bare anatase TiO2(101), ordered monolayer of the phosphonic acid C2H7O3P (R-PO(OH)2 → RPO3H* + H*, R = ethyl, H* on a surface anion), 5.17 molecules per nm², 2 per cell / rev-vdW-DF2 (remark: this kind of calculation missed its lab check; protons moved, so the layer isn't quite the equation's product) / monolayer thickness (from the uncoated surface's top atom to the molecules', not counting H): 5.2 Å
amorphous SiO2 with 4.1 OH per nm², bis(cyclopentadienyl)dimethylhafnium adsorbed on a full inhibitor layer of (dimethylamino)trimethylsilane (bound by SiMe3(NMe2) + H* → SiC3H9* + C2H7N; 2.8 per nm²), 1.45 nm² cell / transition-state theory on ωB97M-V//r2SCAN+rVV10 (remark: not checked against measurements; one patch of a glass that a learned potential made; the slab has a lower form; with estimated vibrations) / log10 of the rate constant of molecular desorption in s⁻¹ (150 °C): 10.7 / log10 of the rate constant of molecular desorption in s⁻¹ (250 °C): 12.1 / log10 of the rate constant of molecular desorption in s⁻¹ (350 °C): 13.0
an isolated pair of neutral He and O atoms, lowest electronic state found / scalar-relativistic r2SCAN / highest occupied orbital energy (0.6 Å apart): -9.55 eV / highest occupied orbital energy (0.7 Å apart): -9.10 eV / highest occupied orbital energy (0.8 Å apart): -8.75 eV / highest occupied orbital energy (0.9 Å apart): -8.49 eV / highest occupied orbital energy (1 Å apart): -8.34 eV / highest occupied orbital energy (1.1 Å apart): -8.27 eV
amorphous In-Ga-Zn oxide (In:Ga:Zn = 1:1:4), O atom (of a hydroxyl; neighbours Zn at 2.01 Å (which has 4 O), Zn at 2.09 Å (5 O), In at 2.21 Å (6 O); H at 0.974 Å; 0.97 Å from the defect) at interstitial H (charge +1; as a hydroxyl; nearest metals Zn at 2.3 Å, Zn at 2.5 Å, Zn at 2.5 Å, In at 2.6 Å and Ga at 2.7 Å) / LAK on r2SCAN geometries (remark: such values missed their lab check; a learned potential made the glass) / quadrupole coupling C_Q of ¹⁷O: -5.04 MHz / field-gradient asymmetry η: 0.40